[r2SCAN] cubic BAs (F4̄3m, No. 216), Va_As–Hᵢ pair, charge +1, C3v symmetry, local vibrational mode: the highest of 3 found about its light atoms, mainly a stretch of B-H: v = 0 → 1 transition wavenumber in this mode's one-dimensional anharmonic potential = 2333 1/cm, ν_anh(0→2) = 4507 1/cm, anharmonic fundamental wavenumber with deuterium substituted for hydrogen = 1745 1/cm, ν(H)/ν(D) (anharmonic) = 1.337, relative anharmonic correction to the harmonic frequency = -5.5 %
[HSE06-D3(BJ)//r2SCAN+rVV10 with a CCSD(T) cluster correction] β-Si₃N₄(0001) surface with 6.0 NH₂/nm² and 6.0 NH/nm², reaction N-H* + BMe3 → N-BMe2* + CH4 (first ligand exchange), A_cell = 1.50 nm² (remark: r2SCAN+rVV10 missed its lab check on barriers): reaction barrier with respect to the adsorbed initial state = 1.70 eV, ΔETS (vs. separated reactants) = 0.74 eV, reverse barrier from the adsorbed products = 2.38 eV, overall kinetic barrier (largest E_later − E_earlier over all pairs of states, counting desorption) = 1.70 eV
[LAK ΔSCF on r2SCAN geometries] amorphous Ga-Zn-O with Ga:Zn = 1:1, nearest metal to an H on metal at an O vacancy holding one H (charge -1; with two electrons trapped on metals) (remark: not checked against measurements; a learned potential made the glass; without the cell's charged background, about 0.2 eV higher per unit of positive charge; some sites may ionize in a larger cell; some sites include a lasting rearrangement of the glass): mean shift in Ga 2p core-electron binding energy (ΔCEBE) across 11 sites where the atom is gallium, measured from that element's average in the defect-free film = -0.10 eV, Ga 2p BE shift vs. the defect-free film's Ga mean (lowest of 11 Ga sites) = -0.59 eV, Ga 2p core-level binding energy shift relative to the Ga average in the defect-free film (maximum over 11 sites where the atom is Ga) = 0.55 eV
[HSE06] near-interfacial In vacancy in the Al₂O₃/In₀.₅Ga₀.₅As(001) heterostructure (As-terminated substrate), 2.3 Å into In₀.₅Ga₀.₅As from interface 2, lower As-terminated (001) In₀.₅Ga₀.₅As against Al₂O₃, site bonded to 4 As (remark: one site in one model; one charge is only metastable; the defect moves or rebonds away from this site; this method missed its lab check; includes rebonding): ε_vert(-1→0) − E_VBM(In₀.₅Ga₀.₅As) = 0.38 eV, reorganization energy in the final charge state, q = -1 → 0 = 0.48 eV, 1D configuration coordinate offset ΔQ, charge states 0/-1 = 7.2 amu^½ Å
[HSE06 on r2SCAN geometries] amorphous Ga-Zn-O with Ga:Zn = 5:1, O atom (bonded to 2 Ga and 1 Zn; 3.72 Å from the defect) at an O vacancy (charge +2; the missing O was bonded to 3 Ga; nearest metals Ga at 1.8 Å, Ga at 2.4 Å, Ga at 2.6 Å, Ga at 2.9 Å and Ga at 3.3 Å) (remark: such values missed their lab check; a learned potential made the glass; includes a lasting rearrangement of the glass): ¹⁷O quadrupolar coupling constant C_Q = 5.43 MHz
[HSE06] free-standing 1T-PtSe₂ monolayer with Hf at the Pt site (remark: such values missed their lab check): (0/+1) donor level above the valence band = -0.14 eV, (0/+1) donor level below the conduction band = 2.12 eV, charge-state transition energy E(+1/0) on the absolute vacuum scale = -6.27 eV, (-1/0) acceptor level above the valence band = 2.13 eV, (-1/0) acceptor level below the conduction band = -0.15 eV, charge-state transition energy E(0/-1) on the absolute vacuum scale = -4.00 eV
[PBEsol] hydroxylated hexagonal La₂O₃(0001) surface with 10.0 OH/nm², band of the O-H stretch of OH bonded to three La (one mode per cell) at the reacting site after the step O-H* + HfCl4 → O-HfCl3* + HCl, 1.2 nm² per periodic cell (remark: one of several forms of this termination; the product may have lower forms): avg. bond length (stretching bonds) = 0.974 Å
[r2SCAN on HSE06 geometries] monoclinic HfO₂, F_O–Zr_Hf pair, charge 0, spin 1/2, on the O site with 3 Hf at a mean 2.08 Å, about C1 symmetry, nucleus: Hf with 7 O at 2.06 to 2.24 Å, 3.36 Å from the atom with the most spin: ∫(ρ↑ − ρ↓) dV over the atom's Voronoi cell = 0.069 electrons